DFT results

[DFT (r2SCAN)] Ba7Pd(BO3)6 in #148: rms thermal displacement of O atoms parallel to c at 298 K = 0.100 Å, root-mean-square displacement of oxygen perpendicular to the c axis at 298 K = 0.107 Å
[DFT (r2SCAN)] tetragonal YOCl in P4/nmm: rms thermal displacement of Y atoms parallel to c at 298 K = 0.089 Å, root-mean-square displacement of yttrium perpendicular to the c axis at 298 K = 0.072 Å, rms thermal displacement of O atoms parallel to c at 298 K = 0.101 Å, root-mean-square displacement of oxygen perpendicular to the c axis at 298 K = 0.071 Å, rms thermal displacement of Cl atoms parallel to c at 298 K = 0.104 Å, root-mean-square displacement of chlorine perpendicular to the c axis at 298 K = 0.119 Å
[DFT (r2SCAN)] HfCrSi in #62: root-mean-square displacement of hafnium atoms along a at 298 K = 0.059 Å, square root of the b-axis mean-square displacement of Hf at 298 K = 0.061 Å, rms thermal displacement of Hf atoms parallel to c at 298 K = 0.059 Å, root-mean-square displacement of chromium atoms along a at 298 K = 0.066 Å, square root of the b-axis mean-square displacement of Cr at 298 K = 0.084 Å, rms thermal displacement of Cr atoms parallel to c at 298 K = 0.060 Å
[DFT (r2SCAN)] Ca7SnN6 in #72: root-mean-square displacement of calcium atoms along a at 298 K = 0.088 Å, square root of the b-axis mean-square displacement of Ca at 298 K = 0.087 Å, rms thermal displacement of Ca atoms parallel to c at 298 K = 0.100 Å, root-mean-square displacement of tin atoms along a at 298 K = 0.063 Å, square root of the b-axis mean-square displacement of Sn at 298 K = 0.059 Å, rms thermal displacement of Sn atoms parallel to c at 298 K = 0.074 Å
[r2SCAN+U] YCoTeO6 in #163: rms thermal displacement of O atoms parallel to c at 298 K = 0.077 Å, root-mean-square displacement of oxygen perpendicular to the c axis at 298 K = 0.072 Å
[r2SCAN+U] perovskite ScVO3: root-mean-square displacement of oxygen atoms along a at 298 K = 0.070 Å, square root of the b-axis mean-square displacement of O at 298 K = 0.085 Å, rms thermal displacement of O atoms parallel to c at 298 K = 0.076 Å
[DFT (r2SCAN)] Na5InS4 in #11: root-mean-square displacement of sulfur atoms along a at 298 K = 0.134 Å, square root of the b-axis mean-square displacement of S at 298 K = 0.129 Å, rms thermal displacement of S atoms parallel to c at 298 K = 0.131 Å
[DFT (r2SCAN)] MnThSe3 in #63: root-mean-square displacement of selenium atoms along a at 298 K = 0.091 Å, square root of the b-axis mean-square displacement of Se at 298 K = 0.094 Å, rms thermal displacement of Se atoms parallel to c at 298 K = 0.087 Å
[DFT (r2SCAN)] Sr4BiO7 in #4: root-mean-square displacement of oxygen atoms along a at 298 K = 0.098 Å, square root of the b-axis mean-square displacement of O at 298 K = 0.118 Å, rms thermal displacement of O atoms parallel to c at 298 K = 0.106 Å
[r2SCAN+rVV10] C12H24INaO6 in R-3: rms thermal displacement of O atoms parallel to c at 298 K = 0.166 Å, root-mean-square displacement of oxygen perpendicular to the c axis at 298 K = 0.165 Å, rms thermal displacement of I atoms parallel to c at 298 K = 0.167 Å, root-mean-square displacement of iodine perpendicular to the c axis at 298 K = 0.254 Å
[r2SCAN+rVV10] K4BaV2S8 in #72: root-mean-square displacement of vanadium atoms along a at 298 K = 0.105 Å, square root of the b-axis mean-square displacement of V at 298 K = 0.113 Å, rms thermal displacement of V atoms parallel to c at 298 K = 0.107 Å, root-mean-square displacement of sulfur atoms along a at 298 K = 0.135 Å, square root of the b-axis mean-square displacement of S at 298 K = 0.154 Å, rms thermal displacement of S atoms parallel to c at 298 K = 0.143 Å
[DFT (r2SCAN)] Ag3Sb in #59: root-mean-square displacement of silver atoms along a at 298 K = 0.132 Å, square root of the b-axis mean-square displacement of Ag at 298 K = 0.134 Å, rms thermal displacement of Ag atoms parallel to c at 298 K = 0.137 Å, root-mean-square displacement of antimony atoms along a at 298 K = 0.112 Å, square root of the b-axis mean-square displacement of Sb at 298 K = 0.113 Å, rms thermal displacement of Sb atoms parallel to c at 298 K = 0.109 Å
[DFT (r2SCAN)] Nb2RuPtSn2 in I-42d: rms thermal displacement of Sn atoms parallel to c at 298 K = 0.066 Å, root-mean-square displacement of tin perpendicular to the c axis at 298 K = 0.066 Å
[DFT (r2SCAN)] CuRuTeO6 in #15: root-mean-square displacement of tellurium atoms along a at 298 K = 0.066 Å, square root of the b-axis mean-square displacement of Te at 298 K = 0.069 Å, rms thermal displacement of Te atoms parallel to c at 298 K = 0.075 Å, root-mean-square displacement of oxygen atoms along a at 298 K = 0.083 Å, square root of the b-axis mean-square displacement of O at 298 K = 0.084 Å, rms thermal displacement of O atoms parallel to c at 298 K = 0.086 Å
[r2SCAN+rVV10] CsMgCl3 in #194: rms thermal displacement of Cs atoms parallel to c at 298 K = 0.196 Å, root-mean-square displacement of cesium perpendicular to the c axis at 298 K = 0.148 Å, rms thermal displacement of Mg atoms parallel to c at 298 K = 0.117 Å, root-mean-square displacement of magnesium perpendicular to the c axis at 298 K = 0.136 Å, rms thermal displacement of Cl atoms parallel to c at 298 K = 0.140 Å, root-mean-square displacement of chlorine perpendicular to the c axis at 298 K = 0.139 Å
[DFT (r2SCAN)] SrAlGeH in #156: rms thermal displacement of H atoms parallel to c at 298 K = 0.138 Å, root-mean-square displacement of hydrogen perpendicular to the c axis at 298 K = 0.156 Å
[DFT (r2SCAN)] BaSrMgSi2O7 in #4: root-mean-square displacement of barium atoms along a at 298 K = 0.085 Å, square root of the b-axis mean-square displacement of Ba at 298 K = 0.085 Å, rms thermal displacement of Ba atoms parallel to c at 298 K = 0.086 Å, root-mean-square displacement of strontium atoms along a at 298 K = 0.085 Å, square root of the b-axis mean-square displacement of Sr at 298 K = 0.092 Å, rms thermal displacement of Sr atoms parallel to c at 298 K = 0.085 Å
[r2SCAN+U] Ba2Ni2ClF7 in P21/m: root-mean-square displacement of barium atoms along a at 298 K = 0.104 Å, square root of the b-axis mean-square displacement of Ba at 298 K = 0.089 Å, rms thermal displacement of Ba atoms parallel to c at 298 K = 0.088 Å, root-mean-square displacement of nickel atoms along a at 298 K = 0.084 Å, square root of the b-axis mean-square displacement of Ni at 298 K = 0.079 Å, rms thermal displacement of Ni atoms parallel to c at 298 K = 0.084 Å
[DFT (r2SCAN)] Li2TaNbO4 in #187: rms thermal displacement of O atoms parallel to c at 298 K = 0.061 Å, root-mean-square displacement of oxygen perpendicular to the c axis at 298 K = 0.063 Å
[DFT (r2SCAN)] La13Gd3O24 in C2: root-mean-square displacement of oxygen atoms along a at 298 K = 0.088 Å, square root of the b-axis mean-square displacement of O at 298 K = 0.088 Å, rms thermal displacement of O atoms parallel to c at 298 K = 0.088 Å
[r2SCAN+rVV10] SnICl in #62: root-mean-square displacement of chlorine atoms along a at 298 K = 0.134 Å, square root of the b-axis mean-square displacement of Cl at 298 K = 0.147 Å, rms thermal displacement of Cl atoms parallel to c at 298 K = 0.146 Å
[DFT (r2SCAN)] LaAsO3 in #14: root-mean-square displacement of oxygen atoms along a at 298 K = 0.110 Å, square root of the b-axis mean-square displacement of O at 298 K = 0.096 Å, rms thermal displacement of O atoms parallel to c at 298 K = 0.099 Å
[DFT (r2SCAN)] BeZnSi2P4 in I-4: rms thermal displacement of Be atoms parallel to c at 298 K = 0.089 Å, root-mean-square displacement of beryllium perpendicular to the c axis at 298 K = 0.089 Å, rms thermal displacement of Zn atoms parallel to c at 298 K = 0.087 Å, root-mean-square displacement of zinc perpendicular to the c axis at 298 K = 0.085 Å, rms thermal displacement of Si atoms parallel to c at 298 K = 0.072 Å, root-mean-square displacement of silicon perpendicular to the c axis at 298 K = 0.073 Å
[r2SCAN+rVV10] Cs2NaScP2 in #72: root-mean-square displacement of scandium atoms along a at 298 K = 0.099 Å, square root of the b-axis mean-square displacement of Sc at 298 K = 0.113 Å, rms thermal displacement of Sc atoms parallel to c at 298 K = 0.090 Å, root-mean-square displacement of phosphorus atoms along a at 298 K = 0.111 Å, square root of the b-axis mean-square displacement of P at 298 K = 0.123 Å, rms thermal displacement of P atoms parallel to c at 298 K = 0.104 Å